Mo$_{2}$KS$_{6}$ [#227] was studied in MACE-MPA-0 (machine-learned potential), where its lowest optical phonon at the zone centre (negative if imaginary) equals -112.0 cm⁻¹.

BiSb3S6 [R3m] was studied in SevenNet-l3i5+D3(BJ) (machine-learned potential), where its shear modulus (Hill average) equals 21.09 GPa, its Young's modulus (Hill average) equals 54.92 GPa, its elastic constant C11 equals 86.46 GPa, its elastic constant C12 equals 36.54 GPa, its elastic constant C13 equals 34.05 GPa and its elastic constant C33 equals 50.35 GPa.